- B4 Cd1 Sn1 in Pmmm, #47: PET-MAD-S 1.6 (machine-learned potential) (remark: doubtful: it relaxed to a cell whose proportions differ from the given one's by over 8%) ΔE$_{f}$ 0.54 eV atom⁻¹
- As1 Nb1 Se4 in Cmmm, #65: r2SCAN ΔE$_{f}$ -0.31 eV atom⁻¹
- As1 Ga4 N3 in Cm, #8: revPBE (remark: doubtful: it includes the strain energy of another functional's geometry) ΔE$_{f}$ -0.01 eV atom⁻¹
- Ge1 Si4 Sn1 in C222$_{1}$, #20: PET-MAD-S 1.6 (machine-learned potential) ΔE$_{f}$ 0.08 eV atom⁻¹
- rhombohedral BiFeO$_{3}$ in R3c, #161: MS2 (remark: not the ground state; doubtful: it includes the strain energy of another functional's geometry) ΔE$_{f}$ -1.21 eV atom⁻¹
- Mg1 S1 Te5 Zn5 in P3m1, #156: LDA ΔE$_{f}$ -0.41 eV atom⁻¹
- Ba1 Fe1 H6 Zn1 in F$\bar{4}$3m, #216: SevenNet-0 (machine-learned potential) ΔE$_{f}$ -0.13 eV atom⁻¹
- cubic TiAl$_{3}$: SevenNet-0 (machine-learned potential) ΔE$_{f}$ -0.47 eV atom⁻¹; vs experiment: TiAl3 (I4/mmm): formation enthalpy = -145.6 kJ/mol (300 K)